DFT results

r²SCAN+rVV10 gives Tl<sub>2</sub>ZnTe<sub>2</sub> in I-42d, no. 122 a magnetization M of 0.00 μB per atom.
r²SCAN gives Sc5ZnGa2 in R-3m a volume per atom of 19.9 Å³ per atom.
r²SCAN predicts that Li<sub>2</sub>Pd<sub>3</sub>O<sub>7</sub> in P3, no. 143 has a crystal density of 5.27 g/cm^3, an energy relative to competing phases of 65 meV/atom and a cohesive energy of 3.85 eV/atom.
HSE gives ordered InSb<sub>0.25</sub>As<sub>0.75</sub> in Pmn2<sub>1</sub>, no. 31 a calculated smallest valence-to-conduction band separation at the same k-point of 0.38 eV.